Computed values

We ran LDA on ZnSbBiS (P4/nmm) (at p = 3 GPa) and found that its DOS within ~0.2 eV of EF is 0.204 states/eV per atom.

We ran WC on PtIr₃GeSi₃ (Pm) ([010] axis strained uniaxially by +0.8%) and found that its DOS within ~0.2 eV of EF is 0.271 states/eV per atom.

We ran PBE on AuAg (P6̄m2) (remark: doubtful) and found that its DOS within ~0.2 eV of EF is 0.304 states/eV per atom.

When ordered In₀.₇₅Ga₀.₂₅Se (Cmmm) is calculated with revPBE, the DOS within ~0.2 eV of EF is 0.383 states/eV per atom.

When Sb (Pm-3m) is calculated with r²SCAN+rVV10 (remark: doubtful), the DOS within ~0.2 eV of EF is 0.469 states/eV per atom.

We ran PBE on SnCu (R3̄m) (cell parameters taken from AlCu) and found that its DOS within ~0.2 eV of EF is 0.274 states/eV per atom.

When BiTaTe₄ (P6̄m2) is calculated with SCAN, the DOS within ~0.2 eV of EF is 0.827 states/eV per atom.

We ran r²SCAN on PdNiSi₂ (Pmn2₁) and found that its DOS within ~0.2 eV of EF is 0.277 states/eV per atom.

When FeCoNiPt (P4/mmm) is calculated with WC, the DOS within ~0.2 eV of EF is 0.801 states/eV per atom, the spin polarization around the Fermi energy is -56.84 % and the maximum spin magnetic moment on a single atom is 2.846 μB.

When PdPt2 (Immm) (on the lattice of PdNi2) is calculated with WC, the DOS within ~0.2 eV of EF is 1.274 states/eV per atom and the average Fermi velocity is 4.504 10⁵ m/s.

We ran r²SCAN+rVV10 on TlTaSe₄ (P6̄m2) and found that its DOS within ~0.2 eV of EF is 0.801 states/eV per atom.

We ran PBE on hcp platinum (P6₃/mmc) and found that its DOS within ~0.2 eV of EF is 1.937 states/eV per atom, its average Fermi velocity is 3.644 10⁵ m/s and its E − E_fcc is 54.55 meV/atom.